{"formula": "amorphous Ga2O3", "case": "Ga atom (bonded to 6 O; 3.82 Å from the defect) at an O vacancy holding two H (charge +2; as one H on metal and a hydroxyl; the missing O was bonded to 3 Ga; nearest metals Ga at 1.8 Å, Ga at 1.8 Å, Ga at 2.3 Å, Ga at 2.9 Å and Ga at 3.3 Å)", "xc": "r²SCAN", "remark": "such values missed their lab check; a learned potential made the glass; the sign means little, as η is near 1", "NQCC C_Q for Ga-71 [MHz]": -12.7, "asymmetry parameter η of the electric field gradient tensor": 0.96}
{"formula": "indium gallium oxide (amorphous, 1 In per 5 Ga)", "case": "Ga atom (bonded to 6 O; 2.67 Å from the defect) at interstitial H (charge +1; as a hydroxyl; nearest metals Ga at 2.5 Å, In at 2.6 Å, Ga at 2.6 Å, In at 2.6 Å and Ga at 2.7 Å)", "xc": "r²SCAN", "remark": "such values missed their lab check; a learned potential made the glass", "NQCC C_Q for Ga-71 [MHz]": 8.9, "asymmetry parameter η of the electric field gradient tensor": 0.23}
{"formula": "amorphous phase of In-Ga-Zn-O with 1:4:1 cation stoichiometry", "case": "Ga atom (bonded to 4 O at 1.84 to 1.93 Å), defect-free, melt-quenched sample 4", "xc": "LAK on r2SCAN geometries", "remark": "such values missed their lab check; a learned potential made the glass; the sign means little, as η is near 1", "NQCC C_Q for Ga-71 [MHz]": 16.6}
{"formula": "gallium zinc oxide (amorphous, 5 Ga per 1 Zn)", "case": "Ga atom (with a share of the trapped electrons; neighbours O at 1.86, 1.89 and 1.90 Å; nearest metal Ga at 2.35 Å; 1.77 Å from the defect) at an O vacancy holding one H (charge -1; as H on metal; the missing O was bonded to 3 Ga; nearest metals Ga at 1.8 Å, Ga at 1.8 Å, Ga at 1.9 Å, Zn at 3.6 Å and Ga at 3.6 Å)", "xc": "r²SCAN", "remark": "such values missed their lab check; a learned potential made the glass; metals trap two of the electrons; the sign means little, as η is near 1", "NQCC C_Q for Ga-71 [MHz]": -24.9, "asymmetry parameter η of the electric field gradient tensor": 0.94}